Calculations on the reaction Ru(EtCp)* + H2 → RuH* + EtCpH on TiN(111), with a full layer of O in the places of the next N, and H on one O in three, carrying the product of O-H* + Ru(EtCp)2 → O-Ru(EtCp)* + EtCpH (0.93 nm² cell) with RPBE//r²SCAN+rVV10 (remark: not checked against measurements; a structure isn't fully relaxed; the precursor's own reaction is doubtful) yield a ΔE, separated reactants → adsorbed products of 0.51 eV, an overall energy change of reaction from isolated reactants to isolated products of 1.81 eV and an energy of desorption of the volatile product of 1.30 eV.

Calculations on the reaction C4H9S* → C4H8 + S* + H* at a full inhibitor layer of butanethiol (bound by BuSH + OH* → C4H9S* + H2O; 3.8 per nm²) on surface-hydroxylated (1̄11)-oriented monoclinic HfO₂ carrying 2.3 terminally bound and 2.3 bridged OH per nm² (1.31 nm² cell) with transition-state theory on HSE06-D3(BJ)//r²SCAN+rVV10 (remark: r2SCAN+rVV10 missed its lab check on layers' densities and losses; with estimated vibrations) yield a log10 of the forward reaction rate constant in s⁻¹, T = 250 °C of -14.3.